Computed values

When the (10-11) Co6NbTa6 surface in R-3m, no. 166 (4.2 Å film) is calculated with HSE06, the N(E) within ~0.2 eV of E_F is 0.506 states/eV per atom, the spin polarization P close to the Fermi level is -15.74 % and the maximum spin magnetic moment on a single atom is 1.684 μB.